DD-r2SCANH+SOC gives AlIn3S2Se4 in Cm (on the lattice of AlGa3S2Se4) a calculated direct band gap of 2.793 eV.
HSE gives Cd3Hg3Se2Te4 in Cm (+2.4% uniaxial strain along [010]) a calculated direct band gap of 0.616 eV.
HSEsol gives YLuV2O8 in I-4 a calculated direct band gap of 4.218 eV.
HSE gives Ag2HgSnS2Te2 in Fmm2 a calculated direct band gap of 0.343 eV.